bare Co(0001), ordered monolayer of the amine C12H27N (R-NH2 → RNH2*, R = dodecyl), 4.76 molecules per nm², 1 per cell by r2SCAN+rVV10 on rev-vdW-DF2 geometries (remark: not checked against measurements; uncertain by about 0.2 μB) => coating-induced spin moment change of the ferromagnetic slab 0.0 μB per molecule